First-principles data

TiTaCu2 (Fm-3m, #225) / DFT (PBE) / energy of formation: 0.09 eV/atom
Cd5HgSe5Te (P3m1, #156) / DFT-LDA / energy of formation: -0.43 eV/atom
ordered TiSi0.5Ge0.5 (C2/m, #12) / revTPSS / energy of formation: -0.62 eV/atom
YScAlN3 (C2/c, #15) / DFT (PBEsol) / energy of formation: -1.58 eV/atom
ScGaAl4N6 (Cm, #8) / rev-vdW-DF2 / energy of formation: -1.48 eV/atom
Pb2LaNbO6 (C2/m, #12) / SCAN (remark: doubtful: it includes the strain energy of another functional's geometry) / energy of formation: -2.45 eV/atom
GeHf2N4 (Pm, #6) / PET-MAD-S 1.6 (machine-learned potential) / energy of formation: -1.15 eV/atom
NaAgO (P-42m, #111) / DFT (PBE) / energy of formation: -0.62 eV/atom
SnSiC2 (Pmm2) / DFT-LDA / energy of formation: 0.74 eV/atom
gadolinium stannate (Fd-3m, #227) / PBE+U / energy of formation: -2.98 eV/atom
Zr3Fe6Sn2C (P-3m1, #164) / DFT (PBEsol) / energy of formation: 0.10 eV/atom
YSc5N6 (P2/m, #10) / DFT-LDA (remark: doubtful: it includes the strain energy of another functional's geometry) / energy of formation: -2.24 eV/atom